Calculated properties

Compound, Theory, Remark, "Binding energy at the most stable site (relative to the free atom, positive if bound) [eV]", Adsorption energy vs ½ O2 at the lowest-energy site [eV], Lowest-energy-site energy relative to adsorption on the pristine layer [eV]
single O atom on suspended single-layer h-BN containing a double vacancy, rev-vdW-DF2 on r2SCAN+rVV10 geometries, barely checked against measurements, 8.91, -5.85, -6.98